1. alpha-Al2O3 (space group R-3c), Re on Al's site, charge +1, spin 3/2, about C3 symmetry, nucleus: Al with 6 O at 1.85 to 1.98 Å, 3.53 Å from the atom with the most spin, mean of 3 alike: DFT-HSE06 (remark: the sign means little, as η is near 1) quadrupole coupling eQVzz/h of ²⁷Al -1.44 MHz, field-gradient asymmetry η 0.94
2. wurtzite aluminum nitride, Zr-Ca pair (Zr_Al–Ca_Al), charge -1, spin 1/2, about Cs symmetry, nucleus: Al with 4 N at 1.87 to 1.92 Å, 3.0 Å from the atom with the most spin: DD-PBE0 on HSE06 geometries quadrupole coupling eQVzz/h of ²⁷Al -2.73 MHz, net spin on the atom (in its Voronoi cell) 0.018 electrons